Simulation summary

formula & symmetry & system & theory & result \\
\hline
ZrTiN2 & R-3m & neutral Ti vacancy, 28-atom cell, from the pure elements & PET-OMAD-S (machine-learned potential) & formation energy E$_{f}$ 3.70 eV \\
(100)-oriented InGaAlSb$_{3}$ surface & Imm2, orthorhombic & thickness t = 8.9 Å & DFT (PBEsol) & electron affinity (EA) 4.02 eV \\
AuGaAl & R-3m, rhombohedral & Pt incorporated on the Au sublattice (Pt$_{Au}$), substitution level 1/8 & DFT (PBEsol) & electronic density of states near the Fermi level (within about 0.4 eV) 0.285 states/eV per atom \\
Fe$_{6}$SnGe$_{2}$Si$_{3}$ & P3m1, trigonal & - & DFT (r2SCAN) & calculated E$_{gap}$ 0.00 eV \\